First-principles data

According to r2SCAN meta-GGA, the 193Ir Mössbauer resonance in Ga₂Ir₃Mg₃ (space group Immm, no. 71) has a mean isomer shift against Ir metal of -0.14 mm/s. According to r2SCAN meta-GGA, the 193Ir Mössbauer resonance in IrMgLa (space group P-62m, no. 189) has a mean isomer shift against Ir metal of 2.11 mm/s. According to r2SCAN meta-GGA, the 193Ir Mössbauer spectrum of Ca2Ir2GaSn3 (space group Cm) has a mean isomer shift against Ir metal of 0.09 mm/s. According to r2SCAN meta-GGA, the 193Ir Mössbauer resonance in Ir₃Co₃Mo₂ (space group Pm, no. 6) has a mean isomer shift against Ir metal of 1.19 mm/s. At the r2SCAN meta-GGA level, the 193Ir Mössbauer spectrum of Ba2CuIr3O12 (space group P-1) shows a mean isomer shift against Ir metal of 0.58 mm/s. According to r2SCAN meta-GGA, the 193Ir Mössbauer resonance in Ir₅Mn (space group Cm, no. 8) has a mean isomer shift against Ir metal of 0.17 mm/s. According to r2SCAN meta-GGA, the 193Ir Mössbauer resonance in Sn₃Ir₄Si (space group Pm, no. 6) has a mean isomer shift against Ir metal of -0.34 mm/s. According to r2SCAN meta-GGA, the 193Ir Mössbauer resonance in ZnIr₆Ti₅ (space group Immm, no. 71) has a mean isomer shift against Ir metal of 1.03 mm/s. At the r2SCAN meta-GGA level, the 193Ir Mössbauer resonance in CuIr₃Ca₂Si₄ (space group P-4m2, no. 115) shows a mean isomer shift against Ir metal of 1.27 mm/s. At the r2SCAN meta-GGA level, the 193Ir Mössbauer resonance in Ir₄MgSc₃ (space group R-3m, no. 166) shows a mean isomer shift against Ir metal of 0.78 mm/s. According to r2SCAN meta-GGA, the 193Ir Mössbauer resonance in Ir₆Ca₃P₅ (space group Pmmn, no. 59) has a mean isomer shift against Ir metal of -0.30 mm/s. At the r2SCAN meta-GGA level, the 193Ir Mössbauer resonance in Ir₅NbMg₂B₂ (space group P4/mbm, no. 127) shows a mean isomer shift against Ir metal of 0.05 mm/s.